Simulation summary

## CsAmCl$_6$ in R-3m
HSE06 results
calculated minimum direct energy gap: 1.50 eV